Simulation summary

At the mBEEF level, tetragonal CdAs2 in #98 (+1% biaxial strain parallel to (110)) shows a median of the optical transition energies of 3.303 eV, an energy relative to the unstrained structure of 1.124 meV/atom and an average in-plane normal stress (+ tensile, − compressive) of 0.936 GPa.
According to r2SCAN meta-GGA, tetragonal Na2ZnSiSe4 in #121 (fixed Na2CdSiSe4 cell) has a median of the optical transition energies of 5.913 eV.
At the r2SCAN meta-GGA level, AgGaSO in P1 (P1 order with 60% unlike pairs) (remark: doubtful: a label or description may not fit the structure that was computed) shows a median of the optical transition energies of 6.395 eV and a configurational energy (I212121 ordering taken as zero) of 5.943 meV/atom.
According to GGA-PBEsol, tetragonal Ga2SiSe in #122 (+3% shear, axes [100] and [001]) has a median of the optical transition energies of 3.346 eV, an energy relative to the unstrained structure of 2.799 meV/atom and a σ_shear of 1.302 GPa.
At the mTASK level, zinc-blende MgSe in F-43m (-3% biaxial strain in the (001) plane) shows a median of the optical transition energies of 9.363 eV.
At the HSE06+BSE level, rhombohedral KScC2O6 in #148 (fixed KTlC2O6 cell) shows a median of the optical transition energies of 8.939 eV.
According to GGA-PBEsol, yavapaiite-type SrGeP2O8 in #12 (-2.4% biaxial strain parallel to (001)) has a median of the optical transition energies of 11.73 eV, an energy relative to the unstrained structure of 11.10 meV/atom and an average in-plane normal stress (+ tensile, − compressive) of -5.849 GPa.
According to r2SCAN+D3(BJ), CaSbO3 in R-3 (on the lattice of CaBiO3) has a median of the optical transition energies of 5.862 eV.
According to TM, rhombohedral Sc6TeO12 in #148 (pressure: 8 GPa) has a median of the optical transition energies of 8.402 eV.
At the r2SCAN meta-GGA level, cubic TlYbF3 in #221 (fixed CsYbF3 cell) (remark: 4f levels left out) shows a median of the optical transition energies of 8.451 eV.
According to mBJ, orthorhombic InB3N2P2 in #25 (+1.5% biaxial strain parallel to (010)) has a median of the optical transition energies of 2.672 eV.
At the GGA-PBEsol level, cubic Rb3CoH6 in #225 shows a median of the optical transition energies of 6.199 eV, a Voigt-Reuss-Hill Poisson ratio ν_VRH of 0.245, a polycrystalline longitudinal sound velocity of 3.633 km s⁻¹, a polycrystalline transverse sound velocity of 2.111 km s⁻¹ and a θ_D from elastic constants of 283.3 K.